First-principles data

crystal, system, theory, remark, stable charge state across the 4H-SiC band gap [e]
Al on Si's site with added H near the interface of nitrided SiO2 on 4H-SiC(11-20), 2.1 Å into the 4H-SiC from interface 1, DFT-r2SCAN, one site in one model; shallow levels aren't counted; its depth differs with its charge, 0.00